Crystal; Functional; Nearest neighbours (Rb–O) [Å]
antifluorite rubidium monoxide; r2SCAN+rVV10; 2.90